Computed values

With GFN1-xTB (tight binding), we obtain for ordered WS1.25Se0.75 [P3m1] (biaxially strained by -3% in the (0001) plane, cell otherwise fixed) a strain energy per atom of 24.28 meV atom⁻¹ and a direction-averaged in-plane stress σip (positive for tension) of -7.807 GPa. Calculations on ordered Ge0.5Si0.5O2 [Cmmm] (+1.12% [001]/[100] shear strain) with rigid-ion Morse (force field) yield a strain energy per atom of 0.744 meV atom⁻¹ and a σ_shear of 2.401 GPa. Calculations on CdFe2O4 [I4_1/amd] (under biaxial strain of +1% in the (001) plane) with MACE-MPA-0 (machine-learned potential) (remark: doubtful) yield a strain energy per atom of 1.184 meV atom⁻¹ and a direction-averaged in-plane stress σip (positive for tension) of 1.529 GPa. With optB88-vdW, we obtain for cubic SrHfO3 (-1.6% axial strain in the [110] direction) a strain energy per atom of 2.728 meV atom⁻¹ and an applied uniaxial stress (σ > 0 for tension) of -3.931 GPa. Calculations on cristobalite-like BPO4 (under biaxial strain of +0.8% in the (001) plane) with MACE-MPA-0+D3(BJ) (machine-learned potential) yield a strain energy per atom of 0.299 meV atom⁻¹ and a direction-averaged in-plane stress σip (positive for tension) of 0.562 GPa. Calculations on ZnO (under biaxial strain of -2.4% in the (0001) plane) with Tersoff (force field) yield a strain energy per atom of 9.716 meV atom⁻¹ and a direction-averaged in-plane stress σip (positive for tension) of -5.574 GPa. With DFT (r2SCAN), we obtain for Sn3Si7 [R3m] (-0.8% biaxial strain in the (0001) plane) a strain energy per atom of 1.671 meV atom⁻¹ and a direction-averaged in-plane stress σip (positive for tension) of -1.398 GPa. Calculations on ordered InP0.5As0.5 [Pm] (under biaxial strain of -0.5% in the (001) plane) with GFN1-xTB (tight binding) yield a strain energy per atom of 0.439 meV atom⁻¹ and a direction-averaged in-plane stress σip (positive for tension) of -0.493 GPa. With Buckingham (force field), we obtain for rutile (TiO2) (under biaxial strain of -2% in the (001) plane) a strain energy per atom of 12.01 meV atom⁻¹ and a direction-averaged in-plane stress σip (positive for tension) of -9.780 GPa. With PET-OMAD-S (machine-learned potential), we obtain for stage-1 LiC6 (under biaxial strain of +1.5% in the (0001) plane) a strain energy per atom of 11.67 meV atom⁻¹ and a direction-averaged in-plane stress σip (positive for tension) of 14.57 GPa. Calculations on ordered Hf0.5Ti0.5O2 [P2_1/c] (+4.5% [001]/[010] shear strain) with SevenNet-l3i5+D3(BJ) (machine-learned potential) yield a strain energy per atom of 12.97 meV atom⁻¹ and a σ_shear of 8.002 GPa. With PBE+D3, we obtain for cubic CsPbF3 (biaxially strained by +1.5% in the (001) plane, cell otherwise fixed) a strain energy per atom of 3.267 meV atom⁻¹ and a direction-averaged in-plane stress σip (positive for tension) of 1.441 GPa. Calculations on alpha-SnSe [Pnma] (+2.25% axial strain in the [010] direction) with rev-vdW-DF2 yield a strain energy per atom of 1.718 meV atom⁻¹ and an applied uniaxial stress (σ > 0 for tension) of 0.978 GPa. With PET-OMat-S (machine-learned potential), we obtain for RbAuC2N2 [R-3] (under biaxial strain of -1.6% in the (0001) plane) a strain energy per atom of 0.326 meV atom⁻¹ and a direction-averaged in-plane stress σip (positive for tension) of -0.125 GPa. With CHGNet 0.3.0 (machine-learned potential), we obtain for GeSi5C6 [P3m1] (+3% axial strain in the [11-20] direction) a strain energy per atom of 4.206 meV atom⁻¹ and an applied uniaxial stress (σ > 0 for tension) of 4.121 GPa. With DFT-PBE, we obtain for ordered Al0.5In1.5O3 [R3] (under biaxial strain of -1.6% in the (11-20) plane) a strain energy per atom of 5.521 meV atom⁻¹ and a direction-averaged in-plane stress σip (positive for tension) of -4.450 GPa. With PET-OMAD-S (machine-learned potential), we obtain for C15 LaNi2 [Fd-3m] (biaxially strained by -4.5% in the (001) plane, cell otherwise fixed) a strain energy per atom of 53.46 meV atom⁻¹ and a direction-averaged in-plane stress σip (positive for tension) of -13.57 GPa. With DFT (r2SCAN), we obtain for ordered W0.375Mo0.625N [P-3m1] (under biaxial strain of -2% in the (0001) plane) (remark: doubtful) a strain energy per atom of 21.02 meV atom⁻¹. Calculations on MgCoNi2C [P4/mmm] (+4.5% [100]/[001] shear strain) with SevenNet-0 (machine-learned potential) yield a strain energy per atom of 1.557 meV atom⁻¹ and a σ_shear of 1.021 GPa. With DFT-PBE, we obtain for an atomically thin sheet of ordered W0.5Mo0.5S2 (-1% in-plane biaxial strain) a strain energy per atom of 3.477 meV atom⁻¹ and a mean normal membrane stress (tension positive) of -1.765 N/m. With SevenNet-0 (machine-learned potential), we obtain for ordered PtNi3Ge0.5Si3.5 [Pm] (biaxially strained by -3% in the (001) plane, cell otherwise fixed) a strain energy per atom of 27.49 meV atom⁻¹ and a direction-averaged in-plane stress σip (positive for tension) of -12.10 GPa. Calculations on Cu2CdSnO4 [C2/m] (under biaxial strain of -1.5% in the (001) plane) with DFT-PBEsol yield a strain energy per atom of 4.574 meV atom⁻¹ and a direction-averaged in-plane stress σip (positive for tension) of -3.372 GPa. Calculations on GeSi2O6 [C2] (under biaxial strain of +1% in the (001) plane) with rigid-ion Morse (force field) yield a strain energy per atom of 0.610 meV atom⁻¹ and a direction-averaged in-plane stress σip (positive for tension) of 0.703 GPa. With rev-vdW-DF2, we obtain for SnPbSeTe [R3m] (-3.6% axial strain in the [0001] direction) a strain energy per atom of 5.264 meV atom⁻¹ and an applied uniaxial stress (σ > 0 for tension) of -1.460 GPa. Calculations on WMoCuAl5 [P4/mmm] (under biaxial strain of +3% in the (110) plane) with EAM (force field) yield a strain energy per atom of 12.37 meV atom⁻¹ and a direction-averaged in-plane stress σip (positive for tension) of 3.780 GPa. Calculations on HfSiC2 [R3m] (under biaxial strain of +1.5% in the (0001) plane) with SevenNet-l3i5+D3(BJ) (machine-learned potential) yield a strain energy per atom of 6.025 meV atom⁻¹ and a direction-averaged in-plane stress σip (positive for tension) of 4.764 GPa. With PET-MAD-S 1.6 (machine-learned potential), we obtain for A15 Mo3Ga (under biaxial strain of -2% in the (001) plane) a strain energy per atom of 16.32 meV atom⁻¹ and a direction-averaged in-plane stress σip (positive for tension) of -9.191 GPa. With PET-OMat-S (machine-learned potential), we obtain for AuCuSn2 [P3m1] (-2% uniaxial strain along [0001]) a strain energy per atom of 2.812 meV atom⁻¹ and an applied uniaxial stress (σ > 0 for tension) of -2.150 GPa. Calculations on LuSbPNF2 [Pm] (under biaxial strain of +0.8% in the (010) plane) with PET-OMat-S (machine-learned potential) yield a strain energy per atom of 0.987 meV atom⁻¹ and a direction-averaged in-plane stress σip (positive for tension) of 1.008 GPa. With DFT-PBEsol, we obtain for orthorhombic perovskite RbNbO3 (+1.2% axial strain in the [001] direction) a strain energy per atom of 0.683 meV atom⁻¹ and an applied uniaxial stress (σ > 0 for tension) of 1.624 GPa. Calculations on PbSn4S5 [I4/mmm] (+2% strain along the [110] axis, no transverse cell relaxation) with MACE-MPA-0 (machine-learned potential) yield a strain energy per atom of 3.471 meV atom⁻¹ and an applied uniaxial stress (σ > 0 for tension) of 2.114 GPa. With DFT-PBEsol, we obtain for ZrTiO4 [I-4m2] (+2.4% uniaxial strain along [110], other dimensions held) a strain energy per atom of 5.841 meV atom⁻¹ and an applied uniaxial stress (σ > 0 for tension) of 6.314 GPa.